At the LDA level, V2MnCoSb2 in R3m, No. 160 (remark: doubtful: the gap is so narrow that the bands may be crossed or inverted) shows a calculated energy gap of 0.12 eV.

According to PBE0@PBE, Pb2MoWO8 in I-4, No. 82 has a calculated energy gap of 4.71 eV.